Computed values

## 4H-SiC, tantalum in an interstitial position (Ta_i), 4H polytype, charge +2, spin 1/2, about Cs symmetry, nucleus: Ta with 6 C at 2.03 to 2.50 Å and 5 Si at 2.26 to 2.51 Å, part of the defect and with the most spin
PBEsol on HSE06 geometries results
remark: transition-metal guests' couplings missed their lab check; the orbital term is left out, and may be large; the isotropic part lacks core polarization
A_dip(¹⁸¹Ta) (A∥ = A_iso + 2A_dip): -32.9 MHz

## baddeleyite-type HfO2, tantalum–yttrium complex (TaHf–YHf), charge -1, spin 1/2, about C1 symmetry, nucleus: Ta with 7 O at 2.00 to 2.24 Å, part of the defect and with the most spin
PBEsol on HSE06 geometries results
remark: transition-metal guests' couplings missed their lab check; the orbital term is left out, and may be large; the isotropic part lacks core polarization
A_dip(¹⁸¹Ta) (A∥ = A_iso + 2A_dip): -61.4 MHz